{"compound": "diamond cubic Si", "space_group": "Fd-3m", "system": "W on Si's site, charge 0, spin 1, about Td symmetry, nucleus: Si with 4 Si at 2.36 Å, 3.88 Å from the atom with the most spin, mean of 12 alike", "method": "DD-PBE0 on HSE06 geometries", "net spin within the atom's Voronoi cell [electrons]": 0.019}